DFT results

Crystal, Theory, Remark, Reaction barrier referenced to the separately adsorbed reactants [eV]
the reaction CH3C(O)CHCHCHCH* + O* → CH3C(O)CHCHCHC* + OH* on Ru(0001), r2SCAN+rVV10//rev-vdW-DF2, "the same calculation in rev-vdW-DF2 missed its lab check; close to its periodic image, so may depend on the cell's size", 1.55